Simulation summary

| Crystal | System | Theory | Result |
|---|---|---|---|
| otherwise H-saturated Si(001)(2×1) | reaction SiH2Cl2(g) → SiH2Cl* + Cl* (dissociative adsorption) at the two atoms of one dimer (bare Ge and bare Ge), 2.36 nm² surface cell | r²SCAN+rVV10 | TS distance between the Si and Ge atoms that become bonded 2.65 Å; TS distance between the Cl and Ge atoms that become bonded 2.40 Å; transition-state interatomic distance of the Si–Cl bond broken in the reaction 2.32 Å; ν$_{i}$(TS), lower bound 85 cm⁻¹ |
| otherwise H-saturated Ge(001)(2×1) | reaction SiH2I2(g) → SiH2I* + I* (dissociative adsorption) at the two atoms of one dimer (bare Ge and bare Ge), 2.56 nm² surface cell | r²SCAN+rVV10 | TS distance between the Si and Ge atoms that become bonded 2.97 Å; TS distance between the I and Ge atoms that become bonded 2.80 Å; transition-state interatomic distance of the Si–I bond broken in the reaction 2.55 Å; ν$_{i}$(TS), lower bound 48 cm⁻¹ |